When Pt3LaP (P4mm) is calculated with DFT (LDA), the DOS near E_F (about ±0.2 eV) is 0.539 states/eV per atom.

We ran DFT (LDA) on Mg2Pt (I4/mcm) (remark: doubtful) and found that its DOS near E_F (about ±0.2 eV) is 0.239 states/eV per atom.

When Ag3Ni2Rh (P4/mmm) is calculated with HISS, the DOS near E_F (about ±0.2 eV) is 0.297 states/eV per atom, the DOS spin polarization near E_F is -23.97 % and the largest atomic spin magnetic moment is 1.431 Bohr magnetons.

We ran MS-PBEl on CdTi3 (P63/mmc) and found that its DOS near E_F (about ±0.2 eV) is 1.543 states/eV per atom.

We ran DFT (LDA) on MoTa2 (Fmmm) and found that its DOS near E_F (about ±0.2 eV) is 0.903 states/eV per atom and its mean Fermi velocity ⟨v_F⟩ is 5.846 10⁵ m/s.

When Y2ZrZn (P4mm) (on the lattice of Sc2ZrZn) is calculated with hybrid DFT (HSE06), the DOS near E_F (about ±0.2 eV) is 0.953 states/eV per atom and the mean Fermi velocity ⟨v_F⟩ is 2.982 10⁵ m/s.

When Ni3Rh2 (Immm) ((100)-plane biaxial strain: -1.5%) is calculated with DFT (LDA), the DOS near E_F (about ±0.2 eV) is 2.000 states/eV per atom and the largest atomic spin magnetic moment is 0.000 Bohr magnetons.

We ran hybrid DFT (HSE06) on AgPd5Se (P4/mmm) (remark: doubtful) and found that its DOS near E_F (about ±0.2 eV) is 0.328 states/eV per atom.